Computed values

1. Li11Sr2N5 in Cmmm: DFT-HSE06 calculated least direct gap 1.94 eV
2. CaNi(OH)6 in R3: r²SCAN+rVV10 formation energy -1.4 eV/atom
3. LaPS in P2_1/m: DFT-PBE magnetic moment 0.0 μB/atom
4. Na11Bi4 in P-43m: DFT-r2SCAN magnetic moment 0.0 μB/atom
5. ScCoSn in Pnma: DFT-r2SCAN formation energy -0.5 eV/atom
6. Cs2CaH4 in I4/mmm: r²SCAN+rVV10 volume 23 Å³/atom
7. Ca2CrOsO6 in P21/c: r²SCAN+rVV10 density 6.30 g/cm³, cohesive energy 5.88 eV/atom
8. Mg3NiO4 in P4/mmm: r²SCAN+U largest atomic moment 1.66 μB, magnetisation 0.00 T, lead of parallel spins over the best other order -84 meV per magnetic atom
9. KSr2NbS5 in I4/mcm: DFT-r2SCAN formation energy -1.7 eV/atom
10. LiSrN in P42/mmc: HSE06 with spin-orbit coupling calculated band gap 1.1 eV
11. Cs2LiCu3F12 in R-3m: DFT-r2SCAN calculated least direct gap 1.00 eV
12. SrZn2As2 in P-3m1: DFT-r2SCAN density 5.47 g/cm³, energy above competing phases -91 meV/atom, cohesive energy 2.91 eV/atom
13. τ-manganese aluminum in P4/mmm: DFT-r2SCAN calculated band gap 0.0 eV
14. LiTlMgTe2 in I-4m2: HSEsol calculated band gap 2.0 eV
15. RbNi3BiS2 in R-3m: r²SCAN+rVV10 density 5.68 g/cm³, energy above competing phases 127 meV/atom, cohesive energy 3.91 eV/atom, states at Fermi level 0.55 per eV per atom
16. Ti3In in Pm-3m: DFT-r2SCAN largest atomic moment 1.25 μB, magnetisation 0.72 T, size of the spin polarisation at Fermi level 27 %, lead of parallel spins over the best other order 22.8 meV per magnetic atom
17. KYSe2 in P6_3/mmc: DFT-r2SCAN volume 29 Å³/atom
18. Ba2TbSbO6 in Fm-3m: DFT-HSE06 formation energy -2.7 eV/atom
19. Cs6AuSbTe in P-6: DFT-HSE06 calculated least direct gap 0.98 eV
20. Fe3V2O8 in P1: r²SCAN+U volume 10 Å³/atom
21. GeAsTe in R3m: DFT-r2SCAN magnetic moment 0.0 μB/atom
22. GdScWO6 in Pna2_1: PBE0 calculated band gap 5.7 eV
23. Zn2GaSbN4 in I-4: r²SCAN+D4 volume 12 Å³/atom
24. perovskite LiNiH3: DFT-r2SCAN formation energy -0.3 eV/atom
25. CsZn4P3 in P4/mmm: HSEsol calculated band gap 0.8 eV
26. TlReOCl5 in Ama2: r²SCAN+rVV10 volume 26 Å³/atom
27. Y2Pt3Ge3Si2 in C2: DFT-r2SCAN formation energy -0.9 eV/atom
28. hexagonal titanium diboride: r²SCAN+rVV10 magnetic moment 0.0 μB/atom
29. YNiTeO6 in P-31c: DFT-r2SCAN (remark: the magnetic order is undecided) magnetic moment 0.1 μB/atom
30. AuZn in P2_13: DFT-PBE density 13.24 g/cm³, cohesive energy 2.30 eV/atom, states at Fermi level 0.30 per eV per atom
31. RbLiS in P4/nmm: DFT-PBE formation energy -1.2 eV/atom
32. LiV(PO4)(OH) in P-1: DFT-r2SCAN volume 10 Å³/atom